Computed values

When a C atom (bonded to O and Ru, and to 3 Ru of the surface; one of 3 alike) of intact adsorbed tricarbonyl(2,3-dimethylbutadiene)ruthenium on bare Ru(0001) slab (0.99 nm⁻² coverage) is calculated with PBEsol ΔSCF on r²SCAN+rVV10 geometries (remark: not checked against measurements; at best metastable, as a reacted form is lower), the core-level C 1s binding-energy shift (relative to C bonded to O and Ru in gaseous Ru(dmbd)(CO)3, after adding the adsorbate-free surface's work function) is -2.27 eV. When vapor-phase Y(NH2)3 splitting into neutral Y(NH2)2 and NH2 fragments is calculated with CCSD(T)//ωB97X-D3(BJ) (remark: not checked against measurements), the bond dissociation energy at 0 K is 4.18 eV. When dissociation of adsorbed cyclo[CCHCHCHCHCH] into cyclo[CCCHCHCHCH]* and H* on Ir(211) is calculated with rev-vdW-DF2 (remark: not checked against measurements), the reaction energy (each species adsorbed separately) is 0.04 eV. When a gain peak (mostly the symmetric C-H stretch of CH3 bonded to N) in the infrared difference spectrum (after less before, reacting groups only, field normal to the surface, 20 cm-1 line width) of the step O-H* + Hf(NEtMe)4 → O-Hf(NEtMe)3* + HNEtMe on OH/H-terminated Ge(100)-(2×1) (one of each per dimer, all OH on the same side of the dimer row) (simulation cell of 1.3 nm²) is calculated with r²SCAN+rVV10 (remark: the product may have lower forms), the harmonic wavenumber is 2941 cm-1. We ran ωB97M-V//ωB97X-D3(BJ) on F-atom loss on electron ionization of gaseous TaF3(OH) (products: TaF2(OH)⁺ + F + 2 e⁻) (remark: not checked against measurements) and found that its thermochemical threshold energy at 0 K is 13.24 eV. We ran rev-vdW-DF2 on RuI2 adsorbate on RuAl(100), Al-terminated (remark: this method missed its lab check) and found that its formation energy (against Ru(s), HI(g) and H2(g)) is -2.50 eV. When the aqueous conversion of [Mn(C2H8N2)(H2O)4]²⁺ (octahedral, sextet, ligand bound by 2 amine N) to [Mn(C2H8N2)(H2O)3]²⁺ (trigonal bipyramidal, sextet, ligand bound by 2 amine N) (balanced by liquid water; ligand, in any protonation state: ethylenediamine) is calculated with ωB97M-V/SMD//B3LYP-D4 with no outer waters (remark: not checked against measurements), the standard Gibbs energy change at 25 °C is 15.8 kJ/mol. When the O-In pair (O_{i}–In_{Si}) in Si-I (charge 0, Cs symmetry, local vibrational mode: the 2nd highest of 2, mostly of atoms other than the defect's O) is calculated with PBEsol at r²SCAN's lattice, the harmonic wavenumber (64-site cell, one k-point) is 603 cm-1. When a H interstitial defect (H_{i}) in rutile TiO2 (P42/mnm, No. 136) (charge 0, spin 1/2, about C1 symmetry, nucleus: O with 3 Ti at 1.89 to 2.05 Å, 2.05 Å from the atom with the most spin) is calculated with r²SCAN on HSE06 geometries (remark: the sign means little, as η is near 1), the quadrupole coupling eQVzz/h of ¹⁷O is 1.30 MHz. We ran optB88-vdW//rev-vdW-DF2 on the surface reaction SiF3I* → SiF2I* + F* on the Si-terminated IrSi(011) surface (axes b < a < c) (remark: not checked against measurements) and found that its reaction energy (each species adsorbed separately) is -1.50 eV. When Ge–Si bond oxidation in GeH3-SiH3 (SiGe cluster model) by aqueous H2O2 (with 3 extra water molecules treated explicitly, 1 mol L⁻¹ etchant, oxidation via a multistep mechanism) is calculated with ωB97M-V/C-PCM//B3LYP-D4 (remark: this method missed its lab check; in ωB97M-V/SMD it lies below a neighboring minimum, so is no barrier from that side), the Gibbs energy of the first transition state relative to the separated reactants (Si-O forms and 2 H transfers, 25 °C) is 108.7 kJ/mol. We ran LAK on r²SCAN geometries on an O atom (bonded to 1 In and 3 Zn; 3.05 Å from the defect) at an O vacancy holding one H (charge -1; as H on metal; the missing O was bonded to 1 In, 1 Ga and 2 Zn; nearest metals Ga at 1.7 Å, Zn at 2.1 Å, In at 2.5 Å, Zn at 2.9 Å and Zn at 3.5 Å) in a-InGaZnO (In:Ga:Zn = 4:2:3) (remark: such values missed their lab check; a learned potential made the glass; it may ionize in a larger cell; metals trap two of the electrons, and in HSE06 such forms are almost never as stable as charge +1) and found that its quadrupole coupling C_Q of ¹⁷O is 1.81 MHz. We ran DD-PBE0 on r²SCAN+rVV10 geometries on a (110) superlattice of rutile TiO2 and SnO2 (1 and 1 cation planes in turn, stress-free, space group Pm) (remark: not checked against measurements) and found that its calculated band gap is 3.77 eV. When an H atom (of a hydroxyl; nearest O at 0.984 and 1.90 Å; its O has Zn at 1.99 Å (which has 4 O), Zn at 2.04 Å (5 O), Zn at 2.14 Å (5 O)) at interstitial H (charge +1; as a hydroxyl; nearest metals Zn at 2.3 Å, Zn at 2.4 Å, Zn at 2.4 Å, Zn at 2.6 Å and Zn at 2.7 Å) in a-InGaZnO (In:Ga:Zn = 1:1:4) is calculated with LAK on r²SCAN geometries (remark: such values missed their lab check, which had only other elements; a learned potential made the glass; includes a lasting rearrangement of the glass), the quadrupole coupling C_Q of ²H is 0.236 MHz and the field-gradient asymmetry η is 0.06. We ran DD-PBE0 on r²SCAN+rVV10 geometries on SrTiO3 in the perovskite structure with 1 La and 1 N substituting for Sr and O, respectively, per 4 f.u. (most stable configuration found, fully relaxed cell, P1 symmetry) (remark: not checked against measurements) and found that its calculated band gap is 2.41 eV. When tetragonal (P4mm) PbTiO3(001) sandwiched between SrO-terminated SrNbO3(001) electrodes under short-circuit conditions (17 cation-containing layers, TiO2 facing the electrodes, cubic SrNbO3 perovskite strained into registry with the film, atomically abrupt, monodomain) is calculated with r²SCAN+rVV10 (remark: not checked against measurements; sensitive to the k-mesh; carriers spilled into the film in r2SCAN+rVV10, so barriers and fields reflect a pinned band edge, not the interface), the electric displacement field in the film's middle is 74.7 μC/cm². We ran scalar-relativistic PBE0 on the Zn–Nb pair (neutral atoms, isolated) (state: lowest found, energy reference: free atoms) (remark: not checked against measurements) and found that its interaction energy (2.2 Å apart) is 0.393 eV, its interaction energy (2.4 Å apart) is -0.174 eV and its interaction energy (2.6 Å apart) is -0.418 eV. When adsorbed SiH2Cl2 on rutile SnO2(110) after fluorination to 4.7 terminal plus 4.7 bridging F per nm² (undissociated, 0.78 molecules/nm²) is calculated with r²SCAN+rVV10 (remark: at best metastable, as a reacted form is lower in r2SCAN+rVV10), the deformation energy of the surface is 0.01 eV, the deformation energy of the adsorbate is 0.01 eV, the interaction energy of the deformed adsorbate and surface is -0.39 eV, the nonlocal dispersion term of the adsorption energy is -0.22 eV, the zero-point energy change on adsorption is 0.02 eV and the highest harmonic wavenumber of the adsorbate is 2299 cm-1. We ran transition-state theory on CCSD(T)//PBE0-D3(BJ) on the gas-phase reaction CoHCl → Co + HCl (remark: not checked against measurements; a large T1 diagnostic) and found that its log10 of the high-pressure rate constant in s⁻¹ (200 °C) is -11.5, its log10 of the high-pressure rate constant in s⁻¹ (300 °C) is -7.2 and its log10 of the high-pressure rate constant in s⁻¹ (400 °C) is -4.1. We ran rev-vdW-DF2//r²SCAN+rVV10 on the reaction RuCp2 → Ru(C5H5)* + C5H5* (RuCp2 = bis(cyclopentadienyl)ruthenium) on hydroxylated m-ZrO2(-111), bridging OH coverage 4.5 nm⁻² (supercell area of 1.33 nm²) (remark: r2SCAN+rVV10 missed its lab check on barriers; the saddle may be that of another motion) and found that its activation barrier (from the adsorbed state) is 2.27 eV and its transition-state energy (relative to the separated reactants) is 1.56 eV. When the gas-phase reaction MoO2Br2 + SiF(OSiH3)3 → MoO(OSi(OSiH3)3)Br2F (second reactant: a molecular model of a fluoride; surface modeled: silica) is calculated with ωB97X-D3(BJ) (remark: the new group bends back onto the metal, which a surface may not allow), the Hirshfeld charge on the Mo in the product is 0.90 e and the Hirshfeld charge on the Si at the reaction site in the product is 0.60 e. When H diffusing interstitially in zinc-blende InP (path: the lowest for long-range travel, charge +1) is calculated with PBEsol (remark: the same calculation in r2SCAN missed its lab check), the migration volume (positive if pressure raises the barrier) is -9.4 Å³, the slope of the migration barrier with tensile biaxial strain in the (001) plane (minimum over orientations) is 14 meV/%, the slope of the migration barrier with tensile biaxial strain in the (001) plane (maximum over orientations) is 75 meV/%, the slope of the migration barrier with tensile strain under uniaxial stress along [110] (minimum over orientations) is 2 meV/% and the slope of the migration barrier with tensile strain under uniaxial stress along [110] (maximum over orientations) is 72 meV/%. We ran harmonic transition-state theory on r²SCAN+rVV10//rev-vdW-DF2 on loss of one F atom from adsorbed SiClF to the surface, forming SiCl* and F*, on Si-terminated MoSi2(112) in the tetragonal phase (remark: the same calculation in rev-vdW-DF2 missed its lab check on barriers; the surface itself rearranges; the saddle has no imaginary mode on a rigid slab) and found that its log10 of the backward rate constant in s⁻¹ (300 °C, per site at unit coverages) is 3.5. When CH3N(CH2)CH2* on Ni(111) is calculated with r²SCAN+rVV10//rev-vdW-DF2 (remark: the same calculation in rev-vdW-DF2 missed its lab check), the formation energy (against CH4(g), NH3(g) and H2(g)) is 2.85 eV. We ran ωB97M-V//ωB97X-D3(BJ) on the gas-phase dissociation MoMeF4⁻ → MoMeF3⁻ + F (remark: not checked against measurements) and found that its dissociation energy at 0 K is 5.53 eV. We ran r²SCAN+rVV10 on SiMe3(NHSiMe3) adsorbed on amorphous SiO2 with 4.1 Si-CH3 per nm² (undissociated, 0.69 molecules/nm²) (remark: one small patch, and a learned potential made the glass) and found that its net Bader charge on the adsorbate is 0.01 e and its vacuum level shift on adsorption is 0.21 eV. We ran ωB97M-V/SMD//B3LYP-D4 on the aqueous cleavage of the Si-N bond of Si(NH2)2(OH)-NHSiH3 (a cluster model of silicon nitride) by HCl (3 further explicit waters, etchant at 1 mol/L, its parts already together, an alternative to the lowest path found, associative path) (remark: this method missed its lab check; ωB97M-V's Si-N barriers are far below those from measured etch rates) and found that its Gibbs energy barrier at 25 °C (largest rise from the reactants or any minimum reached first) is 105.4 kJ/mol. We ran BEEF-vdW on rev-vdW-DF2 geometries on an ordered monolayer of the phosphonic acid C2H7O3P (R-PO(OH)2 → RPO3H* + ½ H2, R = ethyl) on bare Co(0001) (3.81 molecules per nm², 1 per cell) (remark: not checked against measurements; uncertain by about 0.2 μB) and found that its change in the ferromagnetic slab's spin moment on coating is 0.1 μB per molecule. We ran HSE06 on r²SCAN geometries on an In atom (bonded to 6 O; 2.86 Å from the defect) at interstitial H (charge -1; as a hydroxyl; nearest metals Zn at 2.5 Å, Ga at 2.6 Å, Zn at 2.6 Å, Ga at 2.8 Å and In at 2.8 Å) in amorphous InGaZnO4 (cooled at 270 K/ps) (remark: such values missed their lab check, which had only other elements; a learned potential made the glass; it may ionize in a larger cell; metals trap two of the electrons, and in HSE06 such forms are almost never as stable as charge +1; the sign means little, as η is near 1) and found that its quadrupole coupling C_Q of ¹¹⁵In is -172 MHz. When an isolated pair of neutral Si and Ge atoms (lowest electronic state found, head-on collision, by centre-of-mass energy) is calculated with scalar-relativistic Hartree-Fock (remark: not checked against measurements), the distance of closest approach (at 1 eV) is 1.815 Å, the distance of closest approach (at 3 eV) is 1.699 Å, the distance of closest approach (at 10 eV) is 1.477 Å, the distance of closest approach (at 30 eV) is 1.213 Å, the distance of closest approach (at 100 eV) is 0.916 Å and the distance of closest approach (at 300 eV) is 0.696 Å. When gaseous ZnMe(CH2SiMe3)⁺ (doublet, cation of: methyl(trimethylsilylmethyl)zinc) is calculated with ωB97X-D3(BJ), the Hirshfeld charge on the Zn atom is 0.59 e, the Hirshfeld charge on the methyl ligand is -0.05 e, the Hirshfeld charge on the trimethylsilylmethyl ligand is 0.46 e, the Hirshfeld spin population on the Zn atom is 0.10, the Hirshfeld spin population on the methyl ligand is 0.13 and the Hirshfeld spin population on the trimethylsilylmethyl ligand is 0.78. We ran transition-state theory on r²SCAN+rVV10 (no better than guessing on published processes) on the initial uptake of MoCl5 after the inhibitor bis(dimethylamino)dimethylsilane (100 Pa; a full layer wherever it stays) on model Cu native oxide (Cu2O(100), [μ-OH] = 5.6 nm⁻²) vs. a-SiO2 ([OH] = 4.1 nm⁻²) (precursor pressure of 10 Pa) (remark: this method missed its lab check on sticking probabilities; first steps on ideal surfaces, not a film's selectivity; one patch of a glass that a learned potential made; the slab has a lower form; this approach missed its lab check on selectivity; uptake on oxidised Cu may be too high) and found that its log10 of the uptake rate on oxidised Cu over that on SiO2 (250 °C) is 6.8.